When an O atom (bonded to 1 In, 1 Ga and 2 Zn; 3.01 Å from the defect) at interstitial H (charge -1; as H on metal; nearest metals In at 1.9 Å, In at 2.1 Å, Ga at 3.1 Å, Ga at 3.1 Å and Zn at 3.4 Å) in reduced-density amorphous InGaZnO$_4$ (ρ = 5.24 g cm⁻³) is calculated with r2SCAN meta-GGA (remark: not checked against measurements; a learned potential made the glass; usually not the lowest form at this charge; without the cell's charged background, about 0.2 eV higher per unit of positive charge; with the core hole its sign may differ), the O 1s BE shift (initial state only) vs. mean O BE of the defect-free film is 0.15 eV and the initial-state contribution to the O 1s binding energy shift, referenced to the same atom with no defect present is -0.12 eV.